DFT results

[DFT-r2SCAN] amorphous In-Ga-Zn-O (In:Ga:Zn = 2:2:1), O atom (bonded to 2 In, 1 Ga and 1 Zn at 1.91 to 2.54 Å), undefected host, quenched structure no. 3 (remark: such values missed their lab check; a learned potential made the glass): quadrupole coupling C_Q of ¹⁷O = 3.87 MHz, field-gradient asymmetry η = 0.25
[HSE06 on r²SCAN geometries] amorphous-phase InGaZnO₄, O atom (bonded to 2 In, 1 Ga and 1 Zn; 2.53 Å from the defect) at interstitial H (charge -1; as H on metal; nearest metals Ga at 1.6 Å, Zn at 2.0 Å, Ga at 2.8 Å, In at 3.0 Å and Ga at 3.3 Å) (remark: such values missed their lab check; a learned potential made the glass; usually not the lowest form at this charge; includes a lasting rearrangement of the glass; the sign means little, as η is near 1): quadrupole coupling C_Q of ¹⁷O = 2.56 MHz
[HSE06 on r²SCAN geometries] amorphous In-Ga-Zn-O (In:Ga:Zn = 5:1:6), O atom (bonded to 2 In and 1 Zn; to 2 In and 2 Zn without the defect; 3.58 Å from the defect) at interstitial H (charge -1; as a hydroxyl; nearest metals In at 2.5 Å, In at 2.6 Å, Zn at 2.6 Å, Zn at 2.7 Å and In at 2.9 Å) (remark: such values missed their lab check; a learned potential made the glass; it may ionize in a larger cell; metals trap two of the electrons, and in HSE06 such forms are almost never as stable as charge +1; includes a lasting rearrangement of the glass; the sign means little, as η is near 1): quadrupole coupling C_Q of ¹⁷O = 3.50 MHz
[DFT-r2SCAN] amorphous In-Ga-Zn-O (In:Ga:Zn = 4:2:3), O atom (bonded to 2 In and 2 Zn; 3.67 Å from the defect) at an O vacancy (charge 0; the missing O was bonded to 3 In and 1 Zn; nearest metals In at 1.8 Å, Zn at 1.8 Å, In at 2.5 Å, In at 3.1 Å and Zn at 3.6 Å) (remark: such values missed their lab check; a learned potential made the glass): quadrupole coupling C_Q of ¹⁷O = 2.58 MHz, field-gradient asymmetry η = 0.89
[HSE06 on r²SCAN geometries] amorphous In-Ga-Zn-O (In:Ga:Zn = 2:1:2), O atom (bonded to 2 Ga and 1 Zn at 1.84 to 1.96 Å), undefected host, quenched structure no. 3 (remark: such values missed their lab check; a learned potential made the glass): quadrupole coupling C_Q of ¹⁷O = 4.70 MHz
[HSE06 on r²SCAN geometries] amorphous In-Ga-Zn-O (In:Ga:Zn = 2:1:1), O atom (bonded to 2 In, 1 Ga and 1 Zn; 3.01 Å from the defect) at an O vacancy holding one H (charge -1; as H on metal; the missing O was bonded to 1 Ga and 2 Zn; nearest metals Zn at 1.6 Å, Ga at 1.6 Å, Zn at 2.2 Å, Zn at 2.6 Å and In at 3.3 Å) (remark: such values missed their lab check; a learned potential made the glass; the structure isn't a minimum in HSE06; it may ionize in a larger cell; metals trap two of the electrons, and in HSE06 such forms are almost never as stable as charge +1): quadrupole coupling C_Q of ¹⁷O = 2.81 MHz
[DFT-r2SCAN] amorphous In-Ga oxide (In:Ga = 3:1), O atom (bonded to 1 In and 2 Ga; to 2 In and 1 Ga without the defect; 2.91 Å from the defect) at interstitial H (charge -1; as a hydroxyl; nearest metals In at 2.6 Å, In at 2.6 Å, In at 2.7 Å, Ga at 2.8 Å and Ga at 2.9 Å) (remark: such values missed their lab check; a learned potential made the glass; it may ionize in a larger cell; metals trap two of the electrons, and in HSE06 such forms are almost never as stable as charge +1): quadrupole coupling C_Q of ¹⁷O = 5.01 MHz, field-gradient asymmetry η = 0.26
[LAK on r²SCAN geometries] amorphous In-Ga-Zn-O (In:Ga:Zn = 3:1:1), O atom (bonded to 1 In and 2 Ga at 1.86 to 2.15 Å), undefected host, quenched structure no. 1 (remark: such values missed their lab check; a learned potential made the glass): quadrupole coupling C_Q of ¹⁷O = 5.56 MHz
[DFT-r2SCAN] amorphous In2O3, O atom (bonded to 3 In; to 4 In without the defect; 2.74 Å from the defect) at an O vacancy (charge +2; the missing O was bonded to 3 In; nearest metals In at 2.5 Å, In at 2.7 Å, In at 2.8 Å, In at 2.9 Å and In at 3.6 Å) (remark: such values missed their lab check; a learned potential made the glass): quadrupole coupling C_Q of ¹⁷O = 5.16 MHz, field-gradient asymmetry η = 0.64
[DFT-r2SCAN] a-GaZnO (Ga:Zn = 5:1), O atom (bonded to 3 Ga at 1.84 to 1.92 Å), undefected host, quenched structure no. 2 (remark: such values missed their lab check; a learned potential made the glass): quadrupole coupling C_Q of ¹⁷O = 5.27 MHz, field-gradient asymmetry η = 0.22
[HSE06 on r²SCAN geometries] a-InZnO (In:Zn = 1:2), O atom (bonded to 2 In and 1 Zn at 2.04 to 2.09 Å), undefected host, quenched structure no. 1 (remark: such values missed their lab check; a learned potential made the glass): quadrupole coupling C_Q of ¹⁷O = 4.85 MHz
[LAK on r²SCAN geometries] a-InGaO (In:Ga = 1:1), O atom (bonded to 1 In and 2 Ga; 2.69 Å from the defect) at an O vacancy holding one H (charge +1; as H on metal; the missing O was bonded to 3 In; nearest metals In at 2.0 Å, In at 2.1 Å, In at 2.5 Å, Ga at 3.2 Å and In at 3.5 Å) (remark: such values missed their lab check; a learned potential made the glass): quadrupole coupling C_Q of ¹⁷O = 6.04 MHz
[LAK on r²SCAN geometries] amorphous In-Ga-Zn-O (In:Ga:Zn = 5:1:3), O atom (bonded to 2 In and 2 Zn; 2.98 Å from the defect) at an O vacancy (charge 0; the missing O was bonded to 1 Ga and 2 Zn; nearest metals Ga at 1.6 Å, Zn at 1.7 Å, Zn at 1.8 Å, In at 3.0 Å and Ga at 3.4 Å) (remark: such values missed their lab check; a learned potential made the glass): quadrupole coupling C_Q of ¹⁷O = 2.34 MHz
[HSE06 on r²SCAN geometries] amorphous In-Ga-Zn-O (In:Ga:Zn = 3:2:1), O atom (bonded to 1 In and 2 Ga; 3.66 Å from the defect) at an O vacancy (charge 0; the missing O was bonded to 2 In and 1 Ga; nearest metals In at 1.8 Å, In at 2.3 Å, Ga at 2.6 Å, Ga at 3.0 Å and Ga at 3.3 Å) (remark: such values missed their lab check; a learned potential made the glass; it may ionize in a larger cell): quadrupole coupling C_Q of ¹⁷O = 5.08 MHz
[HSE06 on r²SCAN geometries] amorphous Ga-Zn oxide (Ga:Zn = 1:1), O atom (bonded to 2 Ga and 1 Zn; 3.52 Å from the defect) at an O vacancy holding one H (charge +1; as H on metal; the missing O was bonded to 2 Ga and 1 Zn; nearest metals Zn at 1.9 Å, Ga at 2.1 Å, Ga at 2.2 Å, Ga at 3.2 Å and Zn at 3.2 Å) (remark: such values missed their lab check; a learned potential made the glass): quadrupole coupling C_Q of ¹⁷O = 5.27 MHz
[DFT-r2SCAN] amorphous In-Ga-Zn-O (In:Ga:Zn = 1:3:6), O atom (bonded to 1 In and 3 Zn; 3.28 Å from the defect) at an O vacancy (charge 0; the missing O was bonded to 1 Ga and 3 Zn; nearest metals Zn at 1.4 Å, Zn at 1.6 Å, Zn at 2.0 Å, Ga at 2.5 Å and Zn at 2.9 Å) (remark: such values missed their lab check; a learned potential made the glass): quadrupole coupling C_Q of ¹⁷O = 2.11 MHz, field-gradient asymmetry η = 0.57
[LAK on r²SCAN geometries] amorphous In-Ga-Zn-O (In:Ga:Zn = 10:1:1), O atom (bonded to 3 In; 3.78 Å from the defect) at an O vacancy (charge +2; the missing O was bonded to 3 In; nearest metals In at 2.4 Å, In at 2.6 Å, In at 2.9 Å, In at 2.9 Å and Zn at 3.2 Å) (remark: such values missed their lab check; a learned potential made the glass): quadrupole coupling C_Q of ¹⁷O = 4.71 MHz
[LAK on r²SCAN geometries] a-InGaO (In:Ga = 1:5), O atom (bonded to 3 Ga; 3.24 Å from the defect) at interstitial H (charge +1; as a hydroxyl; nearest metals Ga at 2.4 Å, Ga at 2.6 Å, In at 2.7 Å, Ga at 2.9 Å and Ga at 3.6 Å) (remark: such values missed their lab check; a learned potential made the glass): quadrupole coupling C_Q of ¹⁷O = 4.01 MHz
[HSE06 on r²SCAN geometries] a-InZnO (In:Zn = 2:1), O atom (bonded to 4 In; 2.57 Å from the defect) at interstitial H (charge -1; as a hydroxyl; nearest metals In at 2.3 Å, Zn at 2.3 Å, In at 2.4 Å, In at 2.5 Å and In at 2.9 Å) (remark: such values missed their lab check; a learned potential made the glass; it may ionize in a larger cell; metals trap two of the electrons, and in HSE06 such forms are almost never as stable as charge +1; includes a lasting rearrangement of the glass): quadrupole coupling C_Q of ¹⁷O = 2.07 MHz
[HSE06 on r²SCAN geometries] amorphous In-Ga oxide (In:Ga = 2:1), O atom (bonded to 3 In and 1 Ga at 2.05 to 2.24 Å), defect-free, quenched sample 1 (remark: such values missed their lab check; a learned potential made the glass): quadrupole coupling C_Q of ¹⁷O = -2.17 MHz
[LAK on r²SCAN geometries] a-InZnO (In:Zn = 1:3), O atom (bonded to 1 In and 2 Zn; to 1 In and 3 Zn without the defect; 2.95 Å from the defect) at an O vacancy holding one H (charge -1; as H on metal; the missing O was bonded to 1 In and 3 Zn; nearest metals Zn at 1.5 Å, Zn at 2.0 Å, Zn at 2.1 Å, In at 2.1 Å and In at 3.5 Å) (remark: such values missed their lab check; a learned potential made the glass; it may ionize in a larger cell; metals trap two of the electrons, and in HSE06 such forms are almost never as stable as charge +1): quadrupole coupling C_Q of ¹⁷O = -2.86 MHz
[LAK on r²SCAN geometries] amorphous In-Ga-Zn-O (In:Ga:Zn = 1:3:2), O atom (bonded to 1 In and 2 Ga; 3.95 Å from the defect) at an O vacancy (charge 0; the missing O was bonded to 1 In, 1 Ga and 1 Zn; nearest metals Ga at 1.4 Å, Zn at 1.6 Å, In at 2.4 Å, Ga at 3.1 Å and In at 3.4 Å) (remark: such values missed their lab check; a learned potential made the glass): quadrupole coupling C_Q of ¹⁷O = 5.35 MHz
[LAK on r²SCAN geometries] amorphous In-Zn oxide (In:Zn = 1:1), O atom (bonded to 3 In and 1 Zn; 3.69 Å from the defect) at an O vacancy (charge 0; the missing O was bonded to 2 In and 1 Zn; nearest metals Zn at 1.7 Å, In at 1.7 Å, In at 2.1 Å, In at 3.2 Å and In at 3.4 Å) (remark: such values missed their lab check; a learned potential made the glass; the sign means little, as η is near 1): quadrupole coupling C_Q of ¹⁷O = -1.91 MHz
[HSE06 on r²SCAN geometries] amorphous In-Ga-Zn oxide (In:Ga:Zn = 4:1:1), O atom (bonded to 2 In and 1 Ga; to 3 In and 1 Ga without the defect; 2.61 Å from the defect) at interstitial H (charge -1; as H on metal; nearest metals Zn at 1.7 Å, In at 2.1 Å, Ga at 2.2 Å, In at 3.2 Å and In at 3.7 Å) (remark: such values missed their lab check; a learned potential made the glass; usually not the lowest form at this charge; includes a lasting rearrangement of the glass; the sign means little, as η is near 1): quadrupole coupling C_Q of ¹⁷O = 4.81 MHz